{"compound": "Y2PtTe(11-20) surface", "space_group": "R3m", "system": "thickness t = 12.4 Å", "method": "HSE06 hybrid DFT", "work function [eV]": 3.31}